Calculated properties

## cubic VCo3S4 in #215
DFT-r2SCAN results
lattice constant a: 5.100 Å
density: 4.457 g/cm³
mean distance to the nearest neighbour: 2.200 Å

## rhombohedral Ga3AlN3P in #160, +1% biaxial strain in the (0001) plane
DFT-r2SCAN results
lattice constant a: 6.732 Å
lattice constant c: 8.192 Å
density: 4.790 g/cm³
mean distance to the nearest neighbour: 2.007 Å
shortest distance from Ga to its first shell of neighbours: 2.018 Å
longest distance from Ga to its first shell of neighbours: 2.217 Å

## tetragonal NbCoNiSi2 in #119
DFT-r2SCAN results
lattice constant a: 3.602 Å
lattice constant c: 9.816 Å
density: 6.955 g/cm³
mean distance to the nearest neighbour: 2.336 Å

## tetragonal TaTiNb4Si4 in #83, -0.5% biaxial strain in the (001) plane
DFT-r2SCAN results
lattice constant a: 6.653 Å
lattice constant c: 3.515 Å
density: 7.609 g/cm³
mean distance to the nearest neighbour: 2.513 Å
shortest distance from Si to its first shell of neighbours: 2.398 Å
longest distance from Si to its first shell of neighbours: 2.687 Å